formula, space group, case, functional, remark, result
α-quartz SiO2(0001) slab terminated with 9.7 fluorine atoms per nm², -, "etch step (*O)2SiF2 + CHF3(g) → (*O)SiF3 + *OCHF2 (CHF3 breaking the Si-O back bond), periodic slab with a lateral area of 1.44 nm²", HSE06-D3(BJ)//r²SCAN+rVV10, not checked against measurements, "adsorption energy before reaction (negative if bound) -0.14 eV; reaction energy (from the separated reactants to the product) 1.40 eV; reaction energy (from the separated reactants to the product, at the best site found) 0.92 eV"
amorphous InGaZnO_x (In/Ga/Zn molar ratio 2/2/1), -, "In atom (neighbours O at 2.07, 2.10, 2.13 and 2.13 Å; H at 2.27 Å; nearest metal In at 3.22 Å; 2.27 Å from the defect) at interstitial H (charge 0; as H on metal; nearest metals In at 2.3 Å, Ga at 2.3 Å, In at 2.4 Å, Ga at 2.4 Å and Ga at 2.9 Å)", HSE06 on r²SCAN geometries, a learned potential made the glass; this method's Ga and In couplings were 30 to 70% too small in two measured radicals; the isotropic part lacks core polarization; this form is never the stable one in HSE06, isotropic ¹¹⁵In hyperfine coupling -168 MHz; principal ¹¹⁵In hyperfine value (smallest in size) -153 MHz; principal ¹¹⁵In hyperfine value (middle in size) -173 MHz; principal ¹¹⁵In hyperfine value (largest in size) -177 MHz
bare RuAl(110), -, "surface Ru atom (bonded to 6 Al and 4 Ru, and to O of the adsorbate; level with the adsorbate-free surface's top heavy atom; one of 2 alike) beside intact adsorbed OH, coverage 1.00 per nm²", r²SCAN ΔSCF on r²SCAN+rVV10 geometries, "its lab check passed, but had no case like this; its calibration, in a metal, may not carry over", "core-level Ru 3d5/2 binding energy (from the Fermi level, calibrated to one measured line) 278.65 eV"
β-silicon nitride, P63/m, "Bi-for-Si substitution, charge +1, atom: N with 2 Si at 1.72 Å and 1 Bi at 2.02 Å, 2.0 Å from the defect", r²SCAN ΔSCF, "such values missed their lab check; less sure, as charge may have moved towards the hole", core-level N 1s binding-energy shift (relative to the same site in the perfect crystal) 0.58 eV; core-level N 1s binding-energy shift (relative to the mean over N's sites in the perfect crystal) 0.68 eV; final-state (screening) part of the N 1s shift (relative to the same site in the perfect crystal) -0.63 eV
gaseous IrCp(CO)2, -, "N2 bath gas at 100 Pa, reactant at 10 Pa", unimolecular rate theory on ωB97M-V//PBE0-D3(BJ), "this method missed its lab check on main-group rates; the fastest channel needs a change of spin, so may be far slower; a ground state's spin is unsure", log10 of an upper bound on the total one-step unimolecular decomposition rate in s⁻¹ (100 °C) -19.3; log10 of an upper bound on the total one-step unimolecular decomposition rate in s⁻¹ (200 °C) -11.3; log10 of an upper bound on the total one-step unimolecular decomposition rate in s⁻¹ (300 °C) -6.1; log10 of an upper bound on the total one-step unimolecular decomposition rate in s⁻¹ (400 °C) -2.4; temperature at which an upper bound on the total one-step unimolecular decomposition rate reaches 0.01 s⁻¹ 415 °C
Σ33 (441) symmetric [1-10] tilt grain boundary in fcc gold, -, -, RPBE, not checked against measurements, work of separation 0.91 J/m²
a regular Si-Si bond near the interface of nitrided SiO2 on Si(001), -, "1.1 Å into the Si from interface 2, at a site bonded to 1 O + 3 Si, Fermi level at the VBM of Si", HSE06, one site in one model; not checked against measurements, formation energy from the neutral site as built (charge 0) 0.00 eV
"monoclinic (P21/c) HfO2 with Y on 3.12% of the cation sites, Sc on 3.12% of the cation sites and compensating vacancies on 1.56% of the O sites", -, "stress-free, one quasi-random Hf30YScO63 cell", PBEsol, -, mean static permittivity (at fixed strain) 18.0; lowest principal static permittivity (at fixed strain) 15.1; middle principal static permittivity (at fixed strain) 18.7; highest principal static permittivity (at fixed strain) 20.3
TiN(100) (clean surface), -, "bis(tert-butylimido)bis(dimethylamido)molybdenum adsorbed on a full inhibitor layer of 3-hexyne (bound by hexyne → C6H9* + ½ H2; 2.8 per nm²), less one molecule per cell,, lateral cell area: 1.78 nm²", r²SCAN+rVV10, not checked against measurements, molecular adsorption energy (negative if bound) -1.07 eV
wurtzite-structure ZnO with 25% of its cation sites occupied by Ca, -, "(0001) film, εxx = εyy = -1%, single SQS cell (Zn36Ca12O48), single ferroelectric domain", r2SCAN, the same calculation in r2SCAN+rVV10 missed its lab check, "piezoelectric constant d33,f of a clamped film (along its normal) 10.53 pm/V"
the gas-phase reaction BH3 + H2O → BH2(OH) + H2, -, -, PBE0-D3(BJ), -, reaction enthalpy at 298 K -132.8 kJ/mol; reaction entropy at 298 K and 1 bar -16 J/(mol K)
antipolar orthorhombic Pbca ZrO2 with a germanium cation fraction of 6.25%, -, "in-plane cell vectors of the polar phase's (001) plane scaled by +2% biaxial strain, own orientation of lowest energy, one special quasi-random Zr30Ge2O64 cell", HSE06 on r²SCAN+rVV10 geometries, not checked against measurements, energy relative to the polar Pca21 film 54.7 meV per formula unit
single S_Ir defect on a site 0.7 Å under the stepped (211) surface of Ir, -, optimized geometry has S off its nominal site, BEEF-vdW on rescaled rev-vdW-DF2 geometries, "the same calculation in rev-vdW-DF2 missed its lab check on pure metals; metastable, as the impurity lies lower away from the site", "substitution energy (S taken from gaseous H2S minus H2, Ir returned to solid Ir) -0.22 eV; segregation energy (from the like site 4.6 Å deep, negative if this site is favored) -2.79 eV"
the gas-phase reaction GeMe3(StBu) → GeMe3 + StBu, -, -, a collision-limit estimate on ωB97M-V//PBE0-D3(BJ), not checked against measurements, log10 of an upper bound on the high-pressure rate constant in s⁻¹ (200 °C) -16.8; log10 of an upper bound on the high-pressure rate constant in s⁻¹ (300 °C) -10.5; log10 of an upper bound on the high-pressure rate constant in s⁻¹ (400 °C) -6.0
gaseous IrH2F, -, name: fluorodihydridoiridium, ωB97M-V//ωB97X-D3(BJ), -, ground-state spin multiplicity 1
polar orthorhombic ZrO2 (space group 29) with cation-site Ga at 6.25% and compensating O vacancies on 1.56% of the O sublattice, -, "(111) layer strained biaxially by +1%, random alloy modelled by a single Zr30Ga2O63 SQS, no domain walls, long axis as 1 and polarization direction as 3, fluorite taken as the nonpolar reference", PBEsol, not checked against measurements, "piezoelectric constant d33,f of a clamped film (along its normal) -0.97 pm/V"
"W (110), bare", -, "reaction Hf(NMe2)4 → C8H23HfN4* + H* (by C-H scission; Hf(NMe2)4 = tetrakis(dimethylamido)hafnium) at a full inhibitor layer of methanesulfonic acid (bound by MeSO3H → CH3SO3* + ½ H2; 6.1 per nm²), less one molecule per cell,, at a gas pressure of 10 Pa, in a 1.48 nm² simulation cell", transition-state theory on rev-vdW-DF2//r²SCAN+rVV10, "not checked against measurements; a lower path may exist; an unconfirmed saddle; the inhibitors move aside, over an unknown barrier; with estimated vibrations", log10 of the reaction probability per collision (250 °C) -20.9
an N dangling bond (backed by three Ga) near the interface of Al2O3 on GaN(0001), -, "1.1 Å into the GaN from interface 2, the N face, (000-1), of GaN against Al2O3, total charge 0, reaction: N• + H2 → N-H + H", HISS, "one path at one site in one model; the start was held apart, and is no minimum; the released atom ends up bonded, not free; not checked against measurements", reaction energy (final less initial state) -0.74 eV
"dissociative (e,2e) reaction of gas-phase ClCN leading to neutral CN and the Cl⁺ ion", -, parent molecule: cyanogen chloride, r²SCAN-D4//ωB97X-D3(BJ), -, thermochemical threshold energy at 0 K 17.47 eV
elementary step cyclo[CH(SiCl2)CHCHCHCH]* → cyclo[CH(SiCl)CHCHCHCH]* + Cl* on the Co/Si-terminated CoSi(100) surface, -, -, harmonic transition-state theory on rev-vdW-DF2, this method missed its lab check on barriers, "log10 of the forward rate constant in s⁻¹ (200 °C) 10.7; log10 of the forward rate constant in s⁻¹ (300 °C) 11.0; log10 of the forward rate constant in s⁻¹ (400 °C) 11.1; log10 of the backward rate constant in s⁻¹ (300 °C, per site at unit coverages) 10.3"
polar orthorhombic (Pca21) Hf0.75Zr0.25O2 with Sc on 6.25% of the cation sites and compensating vacancies on 1.56% of the O sites, -, "stress-free, one quasi-random Hf23Zr7Sc2O63 cell", PBEsol, not checked against measurements, lattice constant a 5.227 Å; lattice constant b 5.025 Å; lattice constant c 5.060 Å
H-covered Si(001)-2×1, -, "reaction GeH2(g) + H* → GeH3* (insertion in a surface bond) at a surface Ge atom next to Ge, 2.36 nm² cell", ωB97M-V//r²SCAN+rVV10 with a CCSD(T) cluster correction, not checked against measurements, activation barrier (from the adsorbed state) 0.26 eV; transition-state energy (relative to the separated reactants) -0.64 eV; reverse barrier (from an intermediate) 1.60 eV; overall barrier (largest rise from any state to a later one) 0.26 eV
reaction InH3(C2H4)(g) → InH2(C2H4)(g) + H(g), -, -, ωB97M-V//ωB97X-D3(BJ), not checked against measurements, bond dissociation energy at 0 K 3.04 eV
gaseous HfCl3(dmp), -, name: trichloro(3-dimethylaminopropyl)hafnium, ωB97M-V//ωB97X-D3(BJ), -, C 2p share of the orbital emptied by vertical ionization 63 %; Hf 5d share of the orbital emptied by vertical ionization 14 %; H 1s share of the orbital emptied by vertical ionization 7 %; Cl 3p share of the orbital emptied by vertical ionization 6 %; root-mean-square radius of the orbital emptied by vertical ionization 1.7 Å
Si(001)-(2×1) with all other surface sites capped by H, -, "reaction Cl* + H* → HCl(g) (recombinative desorption) with one atom from each of two neighbouring top atoms that aren't dimerised (GeH-Cl and GeH-H), 2.36 nm² slab cell", transition-state theory on HSE06-D3(BJ)//r²SCAN+rVV10, r2SCAN+rVV10 missed its lab check on barriers; a higher saddle may lie on the way; a lower path may exist; the surface rearranged as it relaxed, log10 of the rate constant of crossing the barrier in s⁻¹ (400 °C) 0.1; log10 of the rate constant of crossing the barrier in s⁻¹ (600 °C) 3.1; log10 of the rate constant of crossing the barrier in s⁻¹ (800 °C) 4.9; log10 of the rate constant of crossing the barrier in s⁻¹ (1000 °C) 6.2
"a-InGaZnO4 (low density, 5.24 g/cc)", -, "Ga atom (bonded to 4 O at 1.79 to 1.89 Å), undefected host, quenched structure no. 8", HSE06 on r²SCAN geometries, such values missed their lab check; a learned potential made the glass, quadrupole coupling C_Q of ⁷¹Ga 19.1 MHz
gaseous NbCl2⁺, -, "triplet, cation of: niobium dichloride", B2GP-PLYP-D3(BJ)//ωB97X-D3(BJ), "the singlet is spin-contaminated, so the true gap is probably about twice this", electronic energy of the singlet relative to the triplet 0.32 eV
ilmenite phase of PbZrO3, -, "R-3, stress-free", r²SCAN+rVV10, not checked against measurements; the ilmenite-type cell's phonons weren't tested, mean bond length of Pb 2.305 Å; effective coordination number of Pb 3; mean bond length of Zr 2.102 Å; effective coordination number of Zr 6
P42/mnm phase of SnO2 in which antimony substitutes for 3.12% of the tin atoms (8.6×10²⁰ dopants per cm³), -, "neutral dopants arranged periodically, fixed undoped r2SCAN cell, without spin-orbit interaction", HSE06 on r²SCAN geometries, this method missed its lab check, calculated change in the band gap on doping (between the host-like band edges) -0.191 eV
Rh on Nb's site in amorphous NbN, -, mean over sites, r2SCAN, a learned potential made the glass, Bader charge of Rh 0.00 e; Bader volume of Rh 16.1 Å³; magnetic moment of Rh 0.0 μB; distance from Rh to its nearest atom 2.03 Å
clean Si(001)-(2×1) with a single subsurface Sb dopant atom just under the site, -, "reaction Si2H6(g) → Si2H5* + H* (dissociative adsorption) at the two atoms of one dimer (bare Si and bare Si), 2.36 nm² slab cell", HSE06-D3(BJ)//r²SCAN+rVV10, r2SCAN+rVV10 missed its lab check on barriers; its electronic state is in doubt, activation barrier (from the adsorbed state) 0.41 eV; transition-state energy (relative to the separated reactants) -0.37 eV; reverse barrier 2.20 eV; overall barrier (largest rise from any state to a later one) 0.41 eV
amorphous InGaZnO_x (In/Ga/Zn molar ratio 3/1/2), -, "O atom (bonded to 4 In; 2.38 Å from the defect) at an O vacancy holding one H (charge +1; as H on metal; the missing O was bonded to 3 In and 1 Zn; nearest metals Zn at 1.7 Å, In at 2.2 Å, In at 2.5 Å, In at 2.6 Å and In at 3.4 Å)", LAK on r²SCAN geometries, such values missed their lab check; a learned potential made the glass; includes a lasting rearrangement of the glass, quadrupole coupling C_Q of ¹⁷O 0.95 MHz